Simulation summary

GGA-PBEsol run on trigonal Al2AsSb (11-20) surface in P3m1, trigonal, 8.4 Å film finished: mean nearest-neighbor separation = 2.491 Å, z_max − z_min of the slab's atomic positions = 7.226 Å, shortest nearest-neighbor distance = 2.419 Å
PBE+D3(BJ) run on rhombohedral TaTe2 in R-3m, rhombohedral, freestanding sheet, 3 layers finished: mean nearest-neighbor separation = 2.789 Å, thickness between the outermost atoms = 17.40 Å, average spacing between neighboring layers = 6.848 Å